Simulation summary

| formula | case | theory | remark | result |
|---|---|---|---|---|
| isolated neutral He–N diatomic system | lowest state found, referenced to the free atoms | scalar-relativistic Hartree-Fock | not checked against measurements | interaction energy (0.05 Å apart) 3044.0 eV; interaction energy (0.07 Å apart) 1972.1 eV; interaction energy (0.1 Å apart) 1211.3 eV; interaction energy (0.125 Å apart) 877.0 eV; interaction energy (0.15 Å apart) 663.7 eV; interaction energy (0.2 Å apart) 409.5 eV |
| isolated neutral Mn–Rh diatomic system | lowest state found, referenced to the free atoms | scalar-relativistic MP2 | not checked against measurements | interaction energy (0.7 Å apart) 539.5 eV; interaction energy (0.8 Å apart) 303.5 eV; interaction energy (0.9 Å apart) 177.0 eV; interaction energy (1 Å apart) 105.1 eV; interaction energy (1.1 Å apart) 61.34 eV; interaction energy (1.2 Å apart) 34.62 eV |
| an isolated pair of neutral Be and Cd atoms | lowest electronic state found, relative to the separate atoms | scalar-relativistic ωB97M-V | not checked against measurements | interaction energy (2.6 Å apart) 0.113 eV |
| isolated neutral As–Xe diatomic system | lowest state found, referenced to the free atoms | scalar-relativistic MP2 | not checked against measurements | interaction energy (1.4 Å apart) 47.32 eV; interaction energy (1.5 Å apart) 32.89 eV; interaction energy (1.6 Å apart) 22.86 eV; interaction energy (1.8 Å apart) 11.14 eV; interaction energy (2 Å apart) 5.659 eV; interaction energy (2.2 Å apart) 3.188 eV |
| isolated neutral F–Kr diatomic system | lowest state found, referenced to the free atoms | scalar-relativistic CCSD(T) | not checked against measurements | interaction energy (0.45 Å apart) 912.7 eV; interaction energy (0.5 Å apart) 679.2 eV; interaction energy (0.6 Å apart) 397.5 eV; interaction energy (0.7 Å apart) 235.9 eV; interaction energy (0.8 Å apart) 138.4 eV; interaction energy (0.9 Å apart) 81.71 eV |
| an isolated pair of neutral Ge and Pt atoms | lowest electronic state found, relative to the separate atoms | scalar-relativistic MP2 | not checked against measurements | interaction energy (0.9 Å apart) 313.5 eV |
| isolated neutral Zr–Ru diatomic system | lowest state found, referenced to the free atoms | scalar-relativistic PBE0 | not checked against measurements | interaction energy (0.3 Å apart) 10500.8 eV; interaction energy (0.35 Å apart) 7137.2 eV; interaction energy (0.4 Å apart) 5065.9 eV; interaction energy (0.45 Å apart) 3551.2 eV; interaction energy (0.5 Å apart) 2555.8 eV; interaction energy (0.6 Å apart) 1436.9 eV |
| isolated neutral As–Rb diatomic system | lowest state found, referenced to the free atoms | scalar-relativistic ωB97M-V | not checked against measurements | interaction energy (1.3 Å apart) 47.46 eV; interaction energy (1.4 Å apart) 32.03 eV; interaction energy (1.5 Å apart) 21.65 eV; interaction energy (1.6 Å apart) 14.67 eV; interaction energy (1.8 Å apart) 6.782 eV; interaction energy (2 Å apart) 3.110 eV |
| isolated neutral H–Br diatomic system | lowest state found, referenced to the free atoms | scalar-relativistic PBE0 | not checked against measurements | interaction energy (1.2 Å apart) -3.039 eV |
| isolated neutral Ir–Pt diatomic system | lowest state found, referenced to the free atoms | scalar-relativistic Hartree-Fock | not checked against measurements; lacks spin-orbit coupling, which matters here | interaction energy (1.1 Å apart) 196.6 eV; interaction energy (1.2 Å apart) 122.4 eV; interaction energy (1.3 Å apart) 77.42 eV; interaction energy (1.4 Å apart) 49.45 eV; interaction energy (1.5 Å apart) 31.13 eV; interaction energy (1.6 Å apart) 19.40 eV |
| isolated neutral He–As diatomic system | lowest state found, referenced to the free atoms | scalar-relativistic Hartree-Fock | not checked against measurements | interaction energy (0.07 Å apart) 8025.0 eV; interaction energy (0.1 Å apart) 4705.5 eV; interaction energy (0.125 Å apart) 3283.7 eV; interaction energy (0.15 Å apart) 2392.0 eV; interaction energy (0.2 Å apart) 1369.0 eV; interaction energy (0.25 Å apart) 843.6 eV |
| an isolated pair of neutral Ca and Ni atoms | lowest electronic state found, relative to the separate atoms | scalar-relativistic MP2 | not checked against measurements; far from CCSD(T), as second order isn't enough | interaction energy (1.2 Å apart) 19.77 eV; interaction energy (1.3 Å apart) 9.862 eV; interaction energy (1.4 Å apart) 3.897 eV; interaction energy (1.5 Å apart) 0.471 eV; interaction energy (1.6 Å apart) -1.394 eV; interaction energy (1.8 Å apart) -2.846 eV |
| isolated neutral Ga–As diatomic system | lowest state found, referenced to the free atoms | scalar-relativistic ωB97M-V | not checked against measurements | interaction energy (0.6 Å apart) 900.3 eV; interaction energy (0.7 Å apart) 529.8 eV; interaction energy (0.8 Å apart) 298.8 eV; interaction energy (0.9 Å apart) 172.5 eV; interaction energy (1 Å apart) 103.6 eV; interaction energy (1.1 Å apart) 64.12 eV |
| isolated neutral N–As diatomic system | lowest state found, referenced to the free atoms | scalar-relativistic ωB97M-V | not checked against measurements | interaction energy (0.9 Å apart) 58.40 eV; interaction energy (1 Å apart) 31.86 eV; interaction energy (1.1 Å apart) 15.34 eV; interaction energy (1.2 Å apart) 5.454 eV; interaction energy (1.3 Å apart) -0.181 eV; interaction energy (1.4 Å apart) -3.143 eV |
| isolated neutral Cd–Pt diatomic system | lowest state found, referenced to the free atoms | scalar-relativistic CCSD(T) | not checked against measurements; lacks spin-orbit coupling, which matters here; less sure, as one determinant describes the pair poorly | interaction energy (2.2 Å apart) -0.616 eV; interaction energy (2.4 Å apart) -1.124 eV |
| isolated neutral Co–Hf diatomic system | lowest state found, referenced to the free atoms | scalar-relativistic LDA | not checked against measurements | interaction energy (0.7 Å apart) 672.1 eV; interaction energy (0.8 Å apart) 367.9 eV; interaction energy (0.9 Å apart) 206.9 eV |
| isolated neutral Cl–Se diatomic system | lowest state found, referenced to the free atoms | scalar-relativistic r2SCAN | not checked against measurements | interaction energy (0.2 Å apart) 10754.4 eV; interaction energy (0.25 Å apart) 6597.1 eV; interaction energy (0.3 Å apart) 4274.1 eV; interaction energy (0.35 Å apart) 2920.3 eV; interaction energy (0.4 Å apart) 2091.1 eV; interaction energy (0.45 Å apart) 1544.8 eV |
| an isolated pair of neutral Ru and Os atoms | lowest electronic state found, relative to the separate atoms | scalar-relativistic ωB97M-V | not checked against measurements | interaction energy (0.4 Å apart) 7581.8 eV; interaction energy (0.45 Å apart) 5260.1 eV; interaction energy (0.5 Å apart) 3716.8 eV; interaction energy (0.6 Å apart) 2001.3 eV; interaction energy (0.7 Å apart) 1146.4 eV; interaction energy (0.8 Å apart) 667.4 eV |
| isolated neutral Sr–Bi diatomic system | lowest state found, referenced to the free atoms | scalar-relativistic LDA | not checked against measurements | interaction energy (0.8 Å apart) 730.9 eV; interaction energy (0.9 Å apart) 454.5 eV; interaction energy (1 Å apart) 291.7 eV |
| isolated neutral Ni–Sr diatomic system | lowest state found, referenced to the free atoms | scalar-relativistic PBE0 | not checked against measurements | interaction energy (0.6 Å apart) 957.8 eV; interaction energy (0.7 Å apart) 538.5 eV; interaction energy (0.8 Å apart) 300.1 eV; interaction energy (0.9 Å apart) 173.9 eV; interaction energy (1 Å apart) 104.3 eV; interaction energy (1.1 Å apart) 63.68 eV |
| an isolated pair of neutral Ca and Ga atoms | lowest electronic state found, relative to the separate atoms | scalar-relativistic ωB97M-V | not checked against measurements | interaction energy (1.8 Å apart) 5.711 eV; interaction energy (2 Å apart) 2.883 eV; interaction energy (2.2 Å apart) 1.366 eV; interaction energy (2.4 Å apart) 0.626 eV; interaction energy (2.6 Å apart) 0.124 eV |
| isolated neutral B–Ti diatomic system | lowest state found, referenced to the free atoms | scalar-relativistic CCSD(T) | not checked against measurements | interaction energy (0.1 Å apart) 8163.2 eV; interaction energy (0.125 Å apart) 5741.4 eV; interaction energy (0.15 Å apart) 4246.5 eV; interaction energy (0.2 Å apart) 2525.2 eV; interaction energy (0.25 Å apart) 1594.4 eV; interaction energy (0.3 Å apart) 1052.7 eV |
| isolated neutral Ne–Cl diatomic system | lowest state found, referenced to the free atoms | scalar-relativistic PBE0 | not checked against measurements | interaction energy (0.125 Å apart) 8770.9 eV; interaction energy (0.15 Å apart) 6467.2 eV; interaction energy (0.2 Å apart) 3811.2 eV; interaction energy (0.25 Å apart) 2397.2 eV; interaction energy (0.3 Å apart) 1593.2 eV; interaction energy (0.35 Å apart) 1115.7 eV |
| isolated neutral P–Lu diatomic system | lowest state found, referenced to the free atoms | scalar-relativistic LDA | not checked against measurements | interaction energy (0.25 Å apart) 9958.6 eV; interaction energy (0.3 Å apart) 6306.2 eV; interaction energy (0.35 Å apart) 4203.5 eV; interaction energy (0.4 Å apart) 2917.7 eV; interaction energy (0.45 Å apart) 2075.7 eV; interaction energy (0.5 Å apart) 1496.1 eV |